GaTa2C MAX phase (under 16 GPa) was studied in SG4, where its volume equals 13.1 Å³/atom.